DFT results

tetragonal Na2CdSiSe4 (I-42m, no. 121), (001) face, film thickness 9.9 Å
functional: HISS
valence band maximum below the vacuum level: 6.32 eV

tetragonal MnPt7Ge2 (I4/mmm, no. 139)
functional: MACE-MPA-0 (machine-learned potential)
volume: 16.2 Å³ per atom

Sc4As3Se (Cmmm), neutral As vacancy (site 1 of 2), 32-atom cell
functional: r2SCAN meta-GGA
DOS within ~0.4 eV of EF: 0.324 states/eV per atom

Zr5Te6 (P-3m1), Nb substituting for Zr (site 1 of 4), 1 in 15
functional: AM05
remark: doubtful: it includes the strain energy of another functional's geometry
substitution energy: 1.58 eV